crystal, space group, theory, remark, result
Ti2RuO6, Pmn21, r2SCAN+U, -, largest atomic moment 0.91 μB; magnetisation 0.00 T
In2CrTe6, P2/m, r2SCAN+rVV10, -, largest atomic moment 3.19 μB; magnetisation 0.00 T; size of the spin polarisation at Fermi level 0.00 %; lead of parallel spins over the best other order -47 meV per magnetic atom
Cu3AlO6, P2/m, r2SCAN, the magnetic order is undecided, largest atomic moment 0.17 μB; magnetisation 0.06 T; size of the spin polarisation at Fermi level 12 %; lead of parallel spins over the best other order 3 meV per magnetic atom
Mn3C6N8S3, P-6, r2SCAN+rVV10, the magnetic order is undecided, largest atomic moment 4.18 μB; magnetisation 0.20 T; lead of parallel spins over the best other order -119 meV per magnetic atom
Mn2BN, P63/mmc, r2SCAN, -, largest atomic moment 2.31 μB; magnetisation 0.00 T; size of the spin polarisation at Fermi level 0.00 %; lead of parallel spins over the best other order -186 meV per magnetic atom
rhombohedral CrRuTcO6, "R3, no. 146", r2SCAN+U, -, largest atomic moment 2.33 μB; magnetisation 0.35 T
La4Mn3CuSi4B12, C222, r2SCAN, -, largest atomic moment 3.59 μB; magnetisation 0.00 T; size of the spin polarisation at Fermi level 0.00 %; lead of parallel spins over the best other order -155 meV per magnetic atom
tetragonal Co2Pd5TlAs2, "I4/mmm, no. 139", r2SCAN, -, largest atomic moment 1.00 μB; magnetisation 0.00 T; size of the spin polarisation at Fermi level 0.00 %; lead of parallel spins over the best other order -11 meV per magnetic atom
hexagonal Pb3MnO4, "P63/m, no. 176", r2SCAN+U+rVV10, -, largest atomic moment 3.99 μB; magnetisation 0.00 T; lead of parallel spins over the best other order -17.5 meV per magnetic atom
tetragonal V2GaSn, "I4/mcm, no. 140", r2SCAN, -, largest atomic moment 2.14 μB; magnetisation 0.00 T; size of the spin polarisation at Fermi level 0.00 %; lead of parallel spins over the best other order -226 meV per magnetic atom
tetragonal MoO(PO4), "P4/n, no. 85", r2SCAN+U, the magnetic order is undecided, largest atomic moment 0.43 μB; magnetisation 0.14 T; lead of parallel spins over the best other order 0.0 meV per magnetic atom
monoclinic Fe2Al2Si3, "Pc, no. 7", r2SCAN, the magnetic order is undecided, largest atomic moment 1.55 μB; magnetisation 0.00 T; size of the spin polarisation at Fermi level 0.00 %; lead of parallel spins over the best other order -3 meV per magnetic atom